Simulation summary

O-precovered Ru(0001) (0.25 ML, hcp sites, 2×2), N atom (in C3H9AlN; bonded to 3 C and Al) of reacted AlH3(NMe3) (split into C3H11AlN (on O and Ru) and H (on Ru)), coverage 0.99 per nm² by r²SCAN+rVV10 (remark: other products may be lower) → N–C bond length 1.48 Å, N–Al bond length 1.98 Å, vertical distance above the highest heavy atom of the adsorbate-free surface 2.7 Å
bare TiN (100) substrate, N atom (bonded to 2 C and Ta, and to Ti of the surface; one of 3 alike) of intact adsorbed Ta(NMe2)5, coverage 0.86 per nm² by r²SCAN+rVV10 → N–C bond length 1.47 Å, N–Ta bond length 2.27 Å, d(N–Ti_surf) 2.28 Å, vertical distance above the highest heavy atom of the adsorbate-free surface 2.3 Å
Si(100)-p(2×2) (clean, buckled dimers), N atom (bonded to 2 C and Sn, and to Si of the surface) of intact adsorbed Sn(NMe2)4, coverage 0.85 per nm² by r²SCAN+rVV10 (remark: at best metastable, as a reacted form is lower) → N–C bond length 1.50 Å, N–Sn bond length 2.29 Å, d(N–Si_surf) 1.93 Å, vertical distance above the highest heavy atom of the adsorbate-free surface 1.7 Å
3C-SiC (F-43m), interstitial N, 3C polytype, charge +2, C2v symmetry by r2SCAN → N–C bond length at the defect 1.272 Å, net μ$_{spin}$ 1 μB
gaseous tetrakis(dimethylamino)germane (Ge(NMe2)4), N atom (bonded to 2 C and Ge; one of 4 alike), isolated molecule by r²SCAN+rVV10 → N–C bond length 1.45 Å, N–Ge bond length 1.84 Å
bare RuAl (110) substrate, N atom (bonded to 2 C and Si, and to Ru of the surface) of intact adsorbed SiMe3(NMe2), coverage 1.00 per nm² by r²SCAN+rVV10 → N–C bond length 1.48 Å, N–Si bond length 1.82 Å, d(N–Ru_surf) 2.40 Å, vertical distance above the highest heavy atom of the adsorbate-free surface 2.6 Å
pristine Ir(111), N atom (in C2H6NSi; bonded to 2 C and Si) of reacted SiH3(NMe2) (split into C2H6NSi (on Ir) and 3 × H (on Ir)), coverage 0.98 per nm² by r²SCAN+rVV10 (remark: other products may be lower) → N–C bond length 1.45 Å, N–Si bond length 1.68 Å, vertical distance above the highest heavy atom of the adsorbate-free surface 3.4 Å
amorphous SiO$_{2}$ with 4.1 OH groups/nm², N atom (in a molecule with no bond to the surface; bonded to 2 C and Si; accepting an H bond from O) of intact adsorbed SiH2(NEt2)2, coverage 0.69 per nm² by r²SCAN+rVV10 (remark: one small patch, and a learned potential made the glass; the surface is metastable, as it has a lower form) → N–C bond length 1.48 Å, N–Si bond length 1.74 Å, H-bond distance as acceptor, measured to the H on the donor O 1.80 Å, vertical distance above the highest heavy atom of the adsorbate-free surface 0.7 Å
gaseous tris(dimethylamido)(methyl)tin (SnMe(NMe2)3), N atom (bonded to 2 C and Sn; one of 3 alike), isolated molecule by r²SCAN+rVV10 → N–C bond length 1.45 Å, N–Sn bond length 2.04 Å
amorphous InGaZnO$_{4}$ with 6.9 OH groups/nm², N atom (bonded to 2 C and Si; accepting an H bond from O) of intact adsorbed SiH(NMe2)3, coverage 0.86 per nm² by r²SCAN+rVV10 (remark: one small patch, and a learned potential made the glass; the surface is metastable, as it has a lower form; at best metastable, as a reacted form is lower) → N–C bond length 1.47 Å, N–Si bond length 1.77 Å, H-bond distance as acceptor, measured to the H on the donor O 1.87 Å, vertical distance above the highest heavy atom of the adsorbate-free surface 0.6 Å
β-Si3N4(0001) with 6.0 NH2 and 6.0 NH per nm², N atom (in C3H12HfN3; bonded to 2 C and Hf) of the adsorbed product of the step N-Hf(NH2)(NEtMe)2* + NH3 → N-Hf(NH2)2(NEtMe)* + HNEtMe (earlier: Hf(NEtMe)4 binds at N-H and loses NEtMe as HNEtMe, then NH3 replaces the grafted group's NEtMe with NH2, releasing HNEtMe), coverage 0.67 per nm² by r²SCAN+rVV10 (remark: the product may have lower forms) → N–C bond length 1.45 Å, N–Hf bond length 2.06 Å, vertical distance above the highest heavy atom of the adsorbate-free surface 2.4 Å
Si-terminated bare CoSi$_{2}$(111) surface (outermost trilayer Si-Co-Si), N atom (bonded to 2 C and Zr, and to Si of the surface; one of 3 alike) of intact adsorbed ZrCp(NMe2)3, coverage 0.91 per nm² by r²SCAN+rVV10 → N–C bond length 1.48 Å, N–Zr bond length 2.38 Å, d(N–Si_surf) 1.88 Å, vertical distance above the highest heavy atom of the adsorbate-free surface 2.0 Å
bare GaN(10-10), N atom (in C4H12NSi; bonded to 2 C and Si, and to Ga of the surface) of reacted SiMe3(NMe2) (split into C4H12NSi (on Ga and N) and CH3 (on Ga)), coverage 1.01 per nm² by r²SCAN+rVV10 (remark: other products may be lower) → N–C bond length 1.49 Å, N–Si bond length 1.86 Å, d(N–Ga_surf) 2.07 Å, vertical distance above the highest heavy atom of the adsorbate-free surface 1.8 Å
bare MgO (100) substrate, N atom (bonded to 2 C and Hf) of intact adsorbed Hf(NMe2)4, coverage 0.71 per nm² by r²SCAN+rVV10 → N–C bond length 1.45 Å, N–Hf bond length 2.09 Å, vertical distance above the highest heavy atom of the adsorbate-free surface 4.6 Å